monoclinic Sc6SiP2Te3 (space group C2/m)
functional: r²SCAN
bulk modulus K: 80 GPa

tetragonal Mn2Ni2IrPtAl2 (space group P-4m2)
functional: r²SCAN
spectral width of the hyperbolic regime: 0.00 eV
mean imaginary dielectric constant ε₂ due to interband transitions at wavelengths of 800 to 2500 nm: 17

cubic Sm3Au3Bi4 (space group I-43d)
functional: r²SCAN+rVV10
remark: 4f levels left out
first-order pressure coefficient of the electronic gap: 26.6 meV/GPa
calculated change in band gap per unit volumetric strain: -2.14 eV
calculated volume deformation potential of the minimum direct band gap: -1.60 eV
bulk modulus −V(∂P/∂V): 80.5 GPa

orthorhombic K4Zn2SnSi (space group Amm2)
functional: r²SCAN
number of electrons in occupied 5p states per Sn atom: 4.1
band center ε_5p − E_VBM of occupied Sn states: -1.21 eV
number of electrons in occupied 3p states per Si atom: 4.0
band center ε_3p − E_VBM of occupied Si states: -1.38 eV